First-principles data

r²SCAN+rVV10//rev-vdW-DF2 gives the reaction SiHOC(CH3)(CHC(CH3)(O))* → acac* + SiH* on Mo(321) (acac: acetylacetonate) (remark: not checked against measurements) a reaction energy (each species adsorbed separately) of -0.60 eV. r²SCAN+rVV10 predicts that the band of the antisymmetric N-H stretch of weakly hydrogen-bonded NH2 bonded to Si (one mode per cell) at the reacting site before the step N-H* + SiH2I2 → N-SiH2I* + HI on β-Si3N4(0001) surface terminated with 6.0 NH2 and 6.0 NH per nm² (supercell cross-section 1.5 nm²) has a mean length of the stretching bonds of 1.011 Å, a Cartesian force constant between the bond's two atoms (along the bond) of 41.9 eV/Å² and a hydrogen-bond length from H to N of 2.24 Å. HSE06 gives Li at the Ga position in GaN (charge -1, spin 1/2, about C3v symmetry, nucleus: N with 3 Ga at 1.94 Å, with the most spin) an isotropic ¹⁴N hyperfine coupling a of 30.0 MHz, an axial ¹⁴N hyperfine coupling b (A∥ = a + 2b) of 36.6 MHz, a quadrupole coupling eQVzz/h of ¹⁴N of 4.31 MHz, a field-gradient asymmetry η of 0.00, a net spin on the atom (in its Voronoi cell) of 0.789 electrons and a net s spin on the atom (in its PAW sphere) of 0.021 electrons. r2SCAN gives an O atom (bonded to 3 In and 1 Zn; to 3 In and 2 Zn without the defect; 2.62 Å from the defect) at an O vacancy (charge +2; the missing O was bonded to 3 In and 1 Zn; nearest metals In at 2.0 Å, In at 2.2 Å, In at 2.6 Å, Zn at 2.8 Å and Zn at 2.9 Å) in amorphous In-Zn-O with In:Zn = 1:3 (remark: not checked against measurements; a learned potential made the glass; includes a lasting rearrangement of the glass; without the cell's charged background, about 0.2 eV higher per unit of positive charge; with the core hole its sign may differ) an initial-state O 1s binding-energy shift (relative to its element's mean in the defect-free film) of 0.13 eV and an initial-state O 1s binding-energy shift (relative to the same atom without the defect) of 0.18 eV.